harmonic transition-state theory on RPBE//rev-vdW-DF2 run on cyclo[CH2CH2CH2CH2CH2]* → cyclo[CH2CH2CH2CH2CH]* + H* step on tetragonal MoSi2(110) (Mo/Si termination) (remark: the reactant is unbound in this method, so this means little) finished: log10(k1/s⁻¹), forward step, T = 200 °C = -0.2, log10(k1/s⁻¹), forward step, T = 300 °C = 2.0, log10(k1/s⁻¹), forward step, T = 400 °C = 3.5
harmonic transition-state theory on r2SCAN+rVV10//rev-vdW-DF2 run on dissociation of adsorbed SiClCH2CHCH2 into adsorbed SiCH2CHCH2 and Cl on the Co/Si-terminated CoSi2(110) surface (remark: the same calculation in rev-vdW-DF2 missed its lab check on barriers; the surface itself rearranges) finished: log10(k1/s⁻¹), forward step, T = 200 °C = 6.5, log10(k1/s⁻¹), forward step, T = 300 °C = 7.8, log10(k1/s⁻¹), forward step, T = 400 °C = 8.7
harmonic transition-state theory on RPBE//rev-vdW-DF2 run on the reaction Rh(CH2CHCH2)3* → Rh(CH2CHCH2)2(CH2CHCH)* + H* on Rh(111) (remark: the barrier may be far too high, as the path may not begin at the reactant's lowest pose; it probably has a faster way to split; the reactant is unbound in this method, so this means little) finished: log10(k1/s⁻¹), forward step, T = 200 °C = 7.4, log10(k1/s⁻¹), forward step, T = 300 °C = 8.4, log10(k1/s⁻¹), forward step, T = 400 °C = 9.2
harmonic transition-state theory on rev-vdW-DF2 run on the reaction Si2H6* → SiH3SiH2* + H* on Mo(110) precovered with 7.1 F per nm², 1.12 nm² cell (remark: this method missed its lab check on clean surfaces' barriers; the layer rearranges into a higher form than its reference, and a lower one may exist; an adsorbate has partly split; an adsorbed state may be short-lived; it may split as it lands) finished: log10(k1/s⁻¹), forward step, T = 200 °C = 11.8, log10(k1/s⁻¹), forward step, T = 300 °C = 12.1, log10(k1/s⁻¹), forward step, T = 400 °C = 12.3
harmonic transition-state theory on r2SCAN+rVV10//rev-vdW-DF2 run on cyclo[CH(SiI2)CHCHCHCH]* + * → cyclo[CH(SiI)CHCHCHCH]* + I* on Si-terminated ZrSi2(021), Miller indices referred to axes with c < a < b (remark: the same calculation in rev-vdW-DF2 missed its lab check on barriers; the saddle is mainly another motion than the bond's breaking) finished: log10(k1/s⁻¹), forward step, T = 200 °C = 11.7, log10(k1/s⁻¹), forward step, T = 300 °C = 11.9, log10(k1/s⁻¹), forward step, T = 400 °C = 12.0, base-10 logarithm of the per-site reverse rate constant in s⁻¹ at 300 °C and unit coverages = 1.7
harmonic transition-state theory on r2SCAN+rVV10//rev-vdW-DF2 run on CH3CH* → CH3* + CH* on Al/Ru-terminated RuAl(110) (remark: the same calculation in rev-vdW-DF2 missed its lab check on barriers; the slab's lower magnetic state isn't used) finished: log10(k1/s⁻¹), forward step, T = 200 °C = 2.5, log10(k1/s⁻¹), forward step, T = 300 °C = 4.5, log10(k1/s⁻¹), forward step, T = 400 °C = 5.9, base-10 logarithm of the per-site reverse rate constant in s⁻¹ at 300 °C and unit coverages = -0.1
harmonic transition-state theory on optB88-vdW//rev-vdW-DF2 run on decomposition of surface-bound CF3C(O)O to surface-bound CF2C(O)O and fluorine adatom on Ir(100) (remark: the same calculation in rev-vdW-DF2 missed its lab check on barriers) finished: log10(k1/s⁻¹), forward step, T = 200 °C = 0.2, log10(k1/s⁻¹), forward step, T = 300 °C = 2.4, log10(k1/s⁻¹), forward step, T = 400 °C = 4.0, base-10 logarithm of the per-site reverse rate constant in s⁻¹ at 300 °C and unit coverages = 2.3
harmonic transition-state theory on rev-vdW-DF2 run on dissociation of adsorbed (CH3)2NNH2 to adsorbed N(CH3)2 and NH2 on the Ru(0001) surface with PF3 preadsorbed at a coverage of 2.9 nm⁻², 1.02 nm² cell (remark: this method missed its lab check on clean surfaces' barriers; may be too fast, as any rise to the separated fragments isn't counted) finished: log10(k1/s⁻¹), forward step, T = 200 °C = 9.2, log10(k1/s⁻¹), forward step, T = 300 °C = 9.9, log10(k1/s⁻¹), forward step, T = 400 °C = 10.4